Compound  System  Theory  Remark  Average initial-state O 1s binding energy shift of the 3 atoms bonded to 3 In and 1 Zn, relative to the average over all O atoms [eV]  Mean O 1s core-level binding-energy shift in the initial-state approximation for the 4 sites bonded to 4 In, with respect to the mean of all O sites [eV]  Average initial-state O 1s binding energy shift of the 5 atoms bonded to 1 In and 2 Ga, relative to the average over all O atoms [eV]  Average O 1s binding energy of the 4 atoms bound to 1 In, 2 Ga and 1 Zn relative to that of all O atoms (initial-state approximation) [eV]  Average O 1s binding energy of the 11 atoms bound to 1 In, 1 Ga and 1 Zn relative to that of all O atoms (initial-state approximation) [eV]  Average O 1s binding energy of the 8 atoms bound to 1 In, 1 Ga and 2 Zn relative to that of all O atoms (initial-state approximation) [eV]
low-density a-InGaZnO<sub>4</sub> (ρ = 5.24 g/cm³)  96 O atoms, quenched structure 2, no defects  r2SCAN  not checked against measurements; a learned potential made the glass  -0.24  -0.13  0.01  0.32  -0.24  0.14